Computed values

compound & space group & system & method & result \\
\hline
CaCuSi2 & Cmcm & - & r2SCAN & mean atomic volume 17.5 Å³/atom \\
Ca$_2$AgMn$_2$V$_3$O$_{12}$ & I4$_1$/acd & - & r²SCAN+U & net magnetic moment μ 0.00 μB/atom \\
wurtzite-derived MgGeN$_2$ & - & neutral Mg-site vacancy (V$_{\mathrm{Mg}}$), Mg-rich conditions & r2SCAN & defect formation enthalpy ΔH$_f$ 6.96 eV \\
Sr2RhTaO6 & I4/m & - & r²SCANh & net magnetic moment μ 0.00 μB/atom \\